1. orthorhombic AlGa3AsP3 (Pmm2, orthorhombic): r2SCAN meta-GGA density 4.011 g cm⁻³, mean nearest-neighbour (NN) spacing 2.373 Å, lattice constant a 3.896 Å, unit-cell parameter b 7.795 Å, c lattice constant 5.508 Å, ⟨d_NN⟩ (P site, 4-fold coordination) 2.370 Å
2. cubic PbTi3B (Pm-3m, cubic): PET-OMat-S (machine-learned potential) volume 16.5 Å³/atom
3. SrTiSb (I4/mmm), +0.5% biaxial strain in the (110) plane: DFT (PBEsol) (remark: without LO-TO splitting) highest Γ-point phonon frequency 224 1/cm
4. SrAg4Sb2 (R-3m), +1% uniaxial strain along [11-20]: PET-OMat-S (machine-learned potential) (remark: without LO-TO splitting) highest Γ-point phonon frequency 132 1/cm